Computed values

We ran mBEEF on neutral antisite Cu on the Au sublattice (11-fold site) in Au4AgCu2 (space group Pbam) (28-atom cell) and found that its density of states within about 0.4 eV of the Fermi level is 0.304 states/eV per atom.

When Pt-site Au (site 3 of 4) in MnFe4Pt4Ni (space group P4mm) (25% Au) is calculated with DFT-r2SCAN (remark: not the ground state), the density of states within about 0.4 eV of the Fermi level is 0.627 states/eV per atom, the spin polarisation near the Fermi level is -55.75 %, the net spin moment of the cell is 18.42 μB and the largest spin moment on one atom is 3.903 μB.

We ran DFT-HSE06 on Nb4GaC2P (space group P-6m2) and found that its density of states within about 0.4 eV of the Fermi level is 0.307 states/eV per atom.

We ran MS-PBEl on a neutral Sc-site vacancy (site 1 of 2) in Sc6O5 (space group C2/m) (33-atom cell) and found that its density of states within about 0.4 eV of the Fermi level is 0.442 states/eV per atom.

We ran r2SCAN-L on a neutral Y-site vacancy (next to 3 As and 3 S) in Y6As2PS3 (space group P-1) (36-atom cell) and found that its density of states within about 0.4 eV of the Fermi level is 0.272 states/eV per atom.

We ran DFT-PBEsol on a neutral Au-site vacancy (11-fold site) in Au4Ag7 (space group P-6m2) (33-atom cell) and found that its density of states within about 0.4 eV of the Fermi level is 0.262 states/eV per atom.

When Ta5Mo3 (space group P4/mmm) is calculated with r2SCAN+SOC, the density of states within about 0.4 eV of the Fermi level is 0.897 states/eV per atom.

We ran DFT-r2SCAN on MoCr4Pt (space group F-43m) and found that its density of states within about 0.4 eV of the Fermi level is 0.907 states/eV per atom.

We ran DFT-HSE06 on Ta4ReMo2Ir (space group Pmmm) and found that its density of states within about 0.4 eV of the Fermi level is 0.318 states/eV per atom, its shear modulus (Hill average) is 134.9 GPa, its Young's modulus (Hill average) is 348.2 GPa, its highest zone-centre vibration of the computed cell is 251.9 cm⁻¹, its Poisson's ratio (Hill average) is 0.291 and its longitudinal speed of sound in a polycrystal is 5.260 km/s.

We ran DFT-HSE06 on Ti-site Hf in Ti2WNi (space group Fm-3m) (1 in 16) and found that its density of states within about 0.4 eV of the Fermi level is 0.410 states/eV per atom.

We ran DFT-HSE06 on S substituting for O in YAsO (space group Cm) (1 in 10) and found that its density of states within about 0.4 eV of the Fermi level is 0.108 states/eV per atom.

When Te substituting for Se (site 4 of 7) in TaW3SSe7 (space group Cm) (7.14% Te) is calculated with rVV10 (remark: doubtful: the cells may differ in a second way, such as a distortion that only some of them made, so their differences needn't come from the stated change), the density of states within about 0.4 eV of the Fermi level is 0.285 states/eV per atom.

We ran HSE12s on a neutral Ni-site vacancy in RuPtNi2Si8 (space group P-1) (36-atom cell) and found that its density of states within about 0.4 eV of the Fermi level is 0.214 states/eV per atom.

We ran DFT-r2SCAN on Co-site Ni in Ru3CoRh2Al6 (space group Cmmm) (1 in 4) and found that its density of states within about 0.4 eV of the Fermi level is 0.424 states/eV per atom.

When Ni-site Zn (site 1 of 5) in Fe5Pt4Ni7 (space group Pmmm) (14.3% Zn) is calculated with DFT-HSE06, the density of states within about 0.4 eV of the Fermi level is 0.250 states/eV per atom, the spin polarisation near the Fermi level is -39.43 %, the net spin moment of the cell is 22.71 μB and the largest spin moment on one atom is 3.579 μB.

When a neutral Ga-site vacancy in Zr3Ru4Ga (space group P4/mmm) (32-atom cell) is calculated with MS1, the density of states within about 0.4 eV of the Fermi level is 0.415 states/eV per atom.

We ran DFT-PBEsol on Pt-site Al in PtIn2 (space group Fm-3m) (1 in 8) and found that its density of states within about 0.4 eV of the Fermi level is 0.377 states/eV per atom.

We ran DFT-PBEsol on N substituting for C (site 1 of 2) in Ti4C3Bi (space group P63/mmc) (4.17% N) and found that its density of states within about 0.4 eV of the Fermi level is 0.478 states/eV per atom.

We ran DFT-r2SCAN on Ti substituting for Ta in TaNbCAs (space group P63mc) (1 in 8) and found that its density of states within about 0.4 eV of the Fermi level is 0.311 states/eV per atom.

When P-site As (site 1 of 3) in W2P3 (space group C2/m) (1 in 18) is calculated with DFT-r2SCAN, the density of states within about 0.4 eV of the Fermi level is 0.328 states/eV per atom.

When Pb substituting for Zr (site 1 of 3) in Zr5P2Se4 (space group C2/m) (1 in 15) is calculated with rev-vdW-DF2, the density of states within about 0.4 eV of the Fermi level is 0.432 states/eV per atom.

When S-site Te (next to 3 Nb) in a sheet of NiNb2S4Se2 (1 in 12) is calculated with HISS, the density of states within about 0.4 eV of the Fermi level is 0.111 states/eV per atom.

We ran DFT-r2SCAN on Ag substituting for Ru in hcp Ru (space group P63/mmc) (4.17% Ag) and found that its density of states within about 0.4 eV of the Fermi level is 0.852 states/eV per atom.

When neutral antisite Nb on the Ir sublattice in Nb8Ir (space group Fmmm) (36-atom cell) is calculated with DFT-PBEsol, the density of states within about 0.4 eV of the Fermi level is 0.972 states/eV per atom.